Q: What does r²SCAN give for a Ga atom (bonded to 4 O; 3.20 Å from the defect) at an O vacancy with one H 2.6 Å away (charge -1; as H on metal; the missing O was bonded to 2 In and 2 Zn; the metals nearest to the vacant site are In at 1.6 Å, In at 2.0 Å, Zn at 2.2 Å, Zn at 2.3 Å and Ga at 3.4 Å) in low-density a-InGaZnO4 (ρ = 5.24 g/cm³) (remark: such values missed their lab check; a learned potential made the glass; metals trap two of the electrons, and in HSE06 such forms are almost never as stable as charge +1)?
A: The ⁷¹Ga quadrupole coupling C_Q (eQV_zz/h) is 25.6 MHz and the quadrupolar asymmetry parameter ηQ is 0.59.

Task: estimate the r2SCAN+rVV10 result for a gain peak (mostly the Si-O stretch of O bonded to Al and Si) in the infrared difference spectrum (after less before, reacting groups only, field normal to the surface, 20 cm-1 line width) of the step O-SiMe3* + Al2Me6 → O-Al2Me5* + SiMe4 (earlier: SiMe3(NMe2) binds at O-H and loses NMe2 as HNMe2) on α-cristobalite SiO2(101) with a single-silanol density of 4.9 nm⁻² (1.6 nm² per periodic cell) (remark: not checked against measurements; the product may have lower forms).
Answer: IR intensity gain per cell, expressed as a single line of equal peak height 260 km/mol

Q: What does PBEsol on rescaled r2SCAN geometries give for a free-standing (111) slab, 1.12 nm thick, of RuAl (space group Pm-3m, cubic) (conduction along [1-21] at 300 K, ordered array of 6.5 fluorine adatoms per nm² on the upper face of 13 atomic layers ending in aluminum on both sides) (remark: not checked against measurements)?
A: The width-normalized ballistic conductance is 11.1 G₀/nm, the ballistic conductance normalised to cross-sectional area is 0.767 ×10¹⁵ S/m², the ballistic conductance per unit area normalised by its bulk value is 0.558, the conductivity ratio σ/σ_bulk assuming equal, constant relaxation times is 0.277 and the G_bal/G_bal,clean along the same crystal direction is 1.08.

Task: estimate the HSE06 result for Be on Ga's site next to In on Ga's site in wurtzite GaN (space group P63mc) (charge 0, spin 1/2, about C1 symmetry, nucleus: In with 4 N at 2.10 to 2.12 Å, part of the defect, 3.82 Å from the atom with the most spin) (remark: the isotropic part lacks core polarization).
Answer: A(¹¹⁵In) principal value (smallest in magnitude) -2.66 MHz, intermediate-magnitude principal value of the ¹¹⁵In hyperfine tensor -3.42 MHz and A(¹¹⁵In) principal value (largest in magnitude) -3.87 MHz

Task: estimate the result of a mean-field microkinetic model on r2SCAN+rVV10//rev-vdW-DF2 (worse than guessing on published processes) for thermal ALD of TiSi2 on Si-terminated C49-TiSi2(021) (axes a < c < b) from Ti(N(CH3)2)2Cl2, then SiH4 (doses: 10 Pa for 2 s then 100 Pa for 10 s, with 5 s purges) (remark: this model missed its lab check; growth from the precursor alone may be false; the model has no sink for the precursor's carbon, so any that stays limits growth; some by-products' volatility is assumed; no growth of TiSi2, with solid Si3N4 favoured; that may be false, as this functional puts deposition too far uphill).
Answer: net Si growth per cycle at 100 °C 0.00 atoms/nm², net Ti growth per cycle at 100 °C 0.00 atoms/nm², net Si growth per cycle at 200 °C 0.0063 atoms/nm², net Ti growth per cycle at 200 °C 0.00 atoms/nm², net Si growth per cycle at 300 °C 0.026 atoms/nm² and net Ti growth per cycle at 300 °C 0.013 atoms/nm²

Q: What does r2SCAN+rVV10 give for a gain peak (mostly the antisymmetric C-H stretch of CH3 bonded to Si; the higher in wavenumber of 2 such) in the infrared difference spectrum (after less before, reacting groups only, field normal to the surface, 20 cm-1 line width) of the step SiMe3(NMe2) → SiMe3* + NMe2* on Cu(110) (clean) (1.1 nm² per periodic cell) (remark: not checked against measurements; the product may have lower forms)?
A: The IR intensity gain per cell, expressed as a single line of equal peak height is 3.1 km/mol.

Q: What does DD-PBE0 on HSE06 geometries give for the N-Zr pair (N(O)–Zr(La)) in hexagonal La2O3 (space group P-3m1, trigonal) (q = +1, S = 1/2, 6-fold coordinated O site with a mean La–O distance of 2.73 Å, approximate C1 symmetry) (remark: this charge is never the stable one)?
A: The net spin magnetization summed over all La sites is 0.05 electrons, the net spin magnetization summed over all N sites is 0.85 electrons, the net spin magnetization summed over all O sites is 0.11 electrons and the net spin magnetization summed over all Zr sites is -0.01 electrons.

Task: estimate the ωB97M-V//ωB97X-D3(BJ) result for the gas-phase dissociative ionization e⁻ + SiCl(NMe2)3 → SiCl(NMe2)2 + NMe2⁺ (rearranged) + 2 e⁻ (remark: not checked against measurements).
Answer: thermodynamic threshold energy at 0 K 10.05 eV

Task: estimate the HSE06 on r2SCAN+rVV10 geometries result for Sc-substituted ZnO in the rocksalt structure (cation-site occupancy: 8.33% Sc, 4.17% compensating vacancies) (fully relaxed, single Zn42Sc4O48 SQS) (remark: not checked against measurements).
Answer: valence band offset relative to the wurtzite phase (anion-aligned) 0.07 eV and CBM relative to wurtzite CBM (aligned at the anions) 0.32 eV

Q: What does r2SCAN+rVV10 give for the band of the W-F stretch of F bonded to Ru and W (the higher in wavenumber of 2 such; one mode per cell) at the reacting site before the step WF5* → WF4* + F* (earlier: WF6 dissociates at its bond to F) on Ru(0001) (clean) (1.0 nm² per periodic cell) (remark: such values missed their lab check in r2SCAN+rVV10)?
A: The ω_harm is 437 1/cm.

Task: estimate the PBEsol result for the band of the antisymmetric deformation of CH3 bonded to Al (2 modes per cell) at the reacting site after the step AlHMe2 → AlMe2* + H* on Mo(110) (clean) (1.1 nm² per periodic cell) (remark: not checked against measurements; the product may have lower forms).
Answer: out-of-plane IR intensity per cell 1.1 km/mol

Q: What does PBEsol give for adsorbed atomic N on the (111) surface of Rh (space group Fm-3m) (unreconstructed, with the B step (close-packed, with a triangular microfacet), on the vicinal (332) surface with terraces 12.3 Å wide, one N per 8.0 Å of step, with N at the step, in an fcc hollow, bonded to 2 Rh of the step's edge and 1 Rh of the terrace) (remark: not checked against measurements)?
A: The energy relative to the most stable terrace site is 0.06 eV.

Q: What does DD-PBE0 on HSE06 geometries give for the Ca-Ti pair (Ca(Al)–Ti(Al)) in w-AlN (charge +1, spin 1/2, about C1 symmetry, nucleus: Al with 4 N at 1.85 to 1.90 Å, 1.9 Å from the atom with the most spin, the higher in isotropic coupling's size of 2 such)?
A: The ²⁷Al CQ is 6.46 MHz and the Voronoi atomic spin population ρ is -0.005 electrons.

Task: estimate the r2SCAN+rVV10 result for the reaction H2S(g) → SH* + H* (dissociative adsorption) at neighbouring atoms of two dimers in one row (bare Si and bare Si) on Si(001)-(2×1) with all other surface sites capped by H (in-plane supercell area 2.36 nm²) (remark: this method missed its lab check on barriers; no saddle was found).
Answer: Ea (relative to the path's starting point) 0.00 eV

Task: estimate the PBEsol ΔSCF on r2SCAN+rVV10 geometries result for a surface F atom (bonded to 3 Zn; 3.0 Å below the adsorbate-free surface's top heavy atom; one of 2 alike) beside reacted BCl3 (split into BCl2 (on O) and Cl (on Zn)) on wurtzite ZnO(10-10) fluorinated to 11.9 F/nm² (coverage 0.75 × 10¹⁴ cm⁻²) (remark: its lab check passed, but had no case like this; the surface is metastable, as it has a lower form; other products may be lower).
Answer: F 1s binding energy (referenced to the vacuum level of the adsorbate-free surface, calibrated to one measured line) 690.93 eV

Task: estimate the HSE06 on r2SCAN geometries result for an O atom (bonded to 2 Ga and 1 Zn; 3.71 Å from the defect) at interstitial H (charge +1; as a hydroxyl; nearest metals Ga at 2.3 Å, Zn at 2.3 Å, Ga at 2.6 Å, Ga at 2.7 Å and Ga at 2.8 Å) in gallium zinc oxide (amorphous, 5 Ga per 1 Zn) (remark: such values missed their lab check; a learned potential made the glass; includes a lasting rearrangement of the glass).
Answer: ¹⁷O NMR quadrupolar coupling parameter C_Q 5.71 MHz